DFT results

conversion of surface-bound Al(CH3)3Cl and RuCl3 into surface-bound Al(CH3)2Cl and Ru(CH3)Cl3 on Ru(0001)
functional: harmonic transition-state theory on RPBE//rev-vdW-DF2
remark: a bond is so stretched that an adsorbate may be little more than its pieces; the barrier may be far too high, as the path may not begin at the reactant's lowest pose; the path may not begin at the reactant's pose; only an estimate, as no saddle converged
log10 of the forward rate constant in s⁻¹ (200 °C, per site at unit coverages): -0.2
log10 of the forward rate constant in s⁻¹ (300 °C, per site at unit coverages): 2.3
log10 of the forward rate constant in s⁻¹ (400 °C, per site at unit coverages): 4.1

the reaction Mo((CH3)3CN)(NH2)* → Mo((CH3)3CNH)(NH)* on Mo/N-terminated β-Mo2N(001)
functional: harmonic transition-state theory on RPBE//rev-vdW-DF2
remark: the program warned about an electronic state; a much lower path may exist
log10 of the forward rate constant in s⁻¹ (200 °C): -13.2
log10 of the forward rate constant in s⁻¹ (300 °C): -8.6
log10 of the forward rate constant in s⁻¹ (400 °C): -5.3